Calculated properties

When As_Ga in indium gallium zinc oxide (ZnInGaO4) (R3m) (ordered model, q = +2, n_def = 1×10²⁰ cm⁻³, T = 300 K, BTE-RTA without phonon-carrier scattering) is calculated with r2SCAN + T-matrix and Boltzmann transport (remark: this method missed its lab check on dopants that give free carriers; the defect's scattering is probably a little low; the real, disordered material conducts heat much less well), the MFP at the 50% point of the phonon thermal conductivity accumulation function is 190 nm.